According to PBEsol, a (001) film of GaAl4 (about 12 Å thick ({311} on the underlying cubic axes), with Zn for the outermost Al) has a mean distance to the nearest neighbour of 2.690 Å, a height between the outermost atoms of 10.38 Å and a distance from a replaced site to the nearest atom of the rest of the film of 2.641 Å.

According to PBE+D3(BJ), an ultrathin sheet of BiSb3Te6 [Pm, #6] (2-layer) has an ionization potential of 4.72 eV.

At the PBEsol level, a (11-20)-oriented surface of ScCuS2 [P3m1, #156] (7.4 Å thick film) shows an ionization potential of 5.03 eV.

At the PBEsol+D3 level, a (010)-oriented surface of GeSi2C2Sn [Cm, #8] (6.9 Å thick film) shows an electron affinity of 4.58 eV.

At the PET-OMat-S (machine-learned potential) level, a neutral interstitial nitrogen atom (N_i) in WMoCuAl5 [Cmmm, #65] (biaxially strained by +1.5% in the (110) plane (ordered-cell indices), supercell of 32 atoms, chemical potentials of the pure elements) shows a formation energy of 0.35 eV.

At the PBEsol level, the (11-20) surface of CuPt-ordered Ga2PAs [R3m] (3.9 Å film) shows a mean distance to the nearest neighbour of 2.322 Å, a distance between the film's outermost nuclei of 2.588 Å and a shortest distance between two atoms of 2.285 Å.

At the PBE level, a (100)-oriented surface of WHfO4 [Pmn21, #31] (9.1 Å thick film) shows a mean distance to the nearest neighbour of 1.961 Å, a distance between the film's outermost nuclei of 8.085 Å and a shortest distance between two atoms of 1.901 Å.

At the PBEsol level, Sc3In2AlN6 [P2/m, #10] shows a volume of 11.2 Å³/atom.

At the PBE0@PBE level, a (11-20)-oriented surface of GaAl2Sb3 [P3m1, #156] (4.4 Å thick film) shows a calculated smallest direct gap of 2.599 eV.

At the LDA level, SnGeSi [C2/m] shows a calculated band gap of 0.00 eV.

According to PBE, a slab model of the (110) surface of RuNi (~9 Å thick ({100} of the parent cubic lattice), outermost Ru replaced by Fe) has a calculated band gap of 0.00 eV.

According to PBEsol, the (010) surface of MoP2 [Cmc21] (5.6 Å film) has a density of states within about 0.2 eV of the Fermi level of 0.607 states/eV per atom.